Calculated properties

Calculations on Al2Cu2Ag (P4/mbm) with OFR2 yield an electronic density of states near the Fermi level (within about 0.2 eV) of 0.260 states/eV per atom.
With HSE12s, we obtain for the (0001) surface of Ti3Mo2 (R-3m) (9.1 Å film) an electronic density of states near the Fermi level (within about 0.2 eV) of 1.080 states/eV per atom.
Calculations on Zn3Fe4 (101) (I4/mmm) (8.6 Å film) with r2SCAN yield an electronic density of states near the Fermi level (within about 0.2 eV) of 0.591 states/eV per atom, a spin polarisation near the Fermi level of -42.27 % and a highest spin moment of any atom of 3.070 μB.
Calculations on PtCuSrGe2 (100) (I-4m2) (8.6 Å film) with HISS yield an electronic density of states near the Fermi level (within about 0.2 eV) of 0.341 states/eV per atom.
With r2SCAN, we obtain for a 2D slab of W3NbS8 (Pm) (1 layer) an electronic density of states near the Fermi level (within about 0.2 eV) of 0.265 states/eV per atom.
Calculations on the (110) surface of MgTaIr2 (P4/mmm) (8.5 Å film) with r2SCAN yield an electronic density of states near the Fermi level (within about 0.2 eV) of 0.562 states/eV per atom.
With r²SCAN+SOC, we obtain for MoNbN (110) (P4/nmm) (8.7 Å film) an electronic density of states near the Fermi level (within about 0.2 eV) of 0.434 states/eV per atom.
With r²SCAN+SOC, we obtain for Pt5Ti3 (110) (P4/mmm) (11.7 Å film) an electronic density of states near the Fermi level (within about 0.2 eV) of 0.638 states/eV per atom.
Calculations on the (110) surface of SrY3In2 (Pmc21) (14.0 Å film) with HSE06 yield an electronic density of states near the Fermi level (within about 0.2 eV) of 0.636 states/eV per atom.
Calculations on In5Hf6Sb (010) (Cmmm) (6.6 Å film) with r2SCAN yield an electronic density of states near the Fermi level (within about 0.2 eV) of 0.828 states/eV per atom.
Calculations on a (001) film of Co2Ni (about 10 Å thick ({100} on the underlying cubic axes), with Fe for the outermost Co) with PBEsol yield an electronic density of states near the Fermi level (within about 0.2 eV) of 1.026 states/eV per atom and a highest spin moment of any atom of 2.924 μB.
Calculations on the (110) surface of VPt4 (I4/m) (8.7 Å film) with HSE06 yield an electronic density of states near the Fermi level (within about 0.2 eV) of 0.763 states/eV per atom.
Calculations on Al3In2RhY3 (P-62m) with HSE06 (remark: doubtful) yield an electronic density of states near the Fermi level (within about 0.2 eV) of 0.308 states/eV per atom.
With HSE06, we obtain for InRh3Mg2 (P4/mmm) an electronic density of states near the Fermi level (within about 0.2 eV) of 0.317 states/eV per atom.
With PBEsol, we obtain for Al2Ca4N (110) (I41/amd) (8.5 Å film) an electronic density of states near the Fermi level (within about 0.2 eV) of 0.466 states/eV per atom.
With rev-vdW-DF2, we obtain for a (001) thin film of Zr8Sc (about 9 Å thick) an electronic density of states near the Fermi level (within about 0.2 eV) of 1.867 states/eV per atom.
With r2SCAN, we obtain for a (001) film of LaIr4Ge6 (about 9 Å thick (on the ordered crystal's own axes), with Sn for the outermost Ge) an electronic density of states near the Fermi level (within about 0.2 eV) of 0.527 states/eV per atom.
Calculations on Cu3Ir2 (R-3m) with r²SCAN+SOC yield an electronic density of states near the Fermi level (within about 0.2 eV) of 0.622 states/eV per atom.
With TASK, we obtain for AgHfGe2 (100) (P4/nmm) (7.7 Å film) an electronic density of states near the Fermi level (within about 0.2 eV) of 0.434 states/eV per atom.
With r²SCAN-L, we obtain for NiTeS2 (11-20) (R-3m) (3.4 Å film) an electronic density of states near the Fermi level (within about 0.2 eV) of 0.743 states/eV per atom.
Calculations on GaTi3N (100) (P4/mbm) (8.5 Å film) with LDA yield an electronic density of states near the Fermi level (within about 0.2 eV) of 1.072 states/eV per atom.
With vdW-DF3-opt2, we obtain for Au2RhSc3 (110) (P4/mmm) (9.3 Å film) (remark: doubtful) an electronic density of states near the Fermi level (within about 0.2 eV) of 0.708 states/eV per atom.
With vdW-DF3-opt1, we obtain for MgB (R-3m) an electronic density of states near the Fermi level (within about 0.2 eV) of 0.227 states/eV per atom and a Fermi velocity averaged over the Fermi surface of 7.002 10⁵ m/s.
With LDA, we obtain for SnVTi2 (P4/mmm) an electronic density of states near the Fermi level (within about 0.2 eV) of 0.810 states/eV per atom and a Fermi velocity averaged over the Fermi surface of 2.972 10⁵ m/s.
Calculations on the (10-11) surface of Pt2B (P63/mmc) (9.8 Å film) with r2SCAN yield an electronic density of states near the Fermi level (within about 0.2 eV) of 0.335 states/eV per atom.
With r2SCAN, we obtain for a (100) thin film of V2Ta3C5 (about 9 Å thick ({211} on the underlying cubic axes), with Hf for the outermost Ta) an electronic density of states near the Fermi level (within about 0.2 eV) of 0.465 states/eV per atom.
Calculations on rock salt GaTe (001) (17.4 Å film) with LDA yield an electronic density of states near the Fermi level (within about 0.2 eV) of 0.396 states/eV per atom.
Calculations on the (010) surface of BiMnSe3 (P21/m) (7.3 Å film) with r2SCAN yield an electronic density of states near the Fermi level (within about 0.2 eV) of 0.473 states/eV per atom, a spin polarisation near the Fermi level of 31.31 % and a highest spin moment of any atom of 3.841 μB.
Calculations on Nb8Ta3 (001) (C2/m) (6.2 Å film) with HSE12 yield an electronic density of states near the Fermi level (within about 0.2 eV) of 0.680 states/eV per atom.
With r2SCAN, we obtain for Au7Cu2 (P-62m) an electronic density of states near the Fermi level (within about 0.2 eV) of 0.263 states/eV per atom.
Calculations on GaNiF6 (R-3) with BEEF-vdW yield an electronic density of states near the Fermi level (within about 0.2 eV) of 0.519 states/eV per atom, a spin polarisation near the Fermi level of 99.79 % and a highest spin moment of any atom of 0.849 μB.
With r²SCAN+SOC, we obtain for Al2Ag4La (100) (I4/mmm) (7.0 Å film) (remark: doubtful) an electronic density of states near the Fermi level (within about 0.2 eV) of 0.494 states/eV per atom.